sulvanite-type Cu3VSe4, started as P-43m / MACE-MPA-0 (machine-learned potential) / total energy with respect to the Imm2 structure: -137.0 meV/atom